Simulation summary

Task: estimate the DFT (r2SCAN) result for alpha2-Ti3Ga.
Answer: magnetic moment 0.00 μB per atom

Task: estimate the optB86b-vdW result for Bi3InS6 in R3m, No. 160.
Answer: magnetic moment 0.00 μB per atom

Q: What does DFT (r2SCAN) give for Th2Mn2C3 in C2/m, No. 12?
A: The magnetic moment is 0.00 μB per atom.

Task: estimate the HSE06+D3 result for Ca(OH)I in P63mc.
Answer: magnetic moment 0.00 μB per atom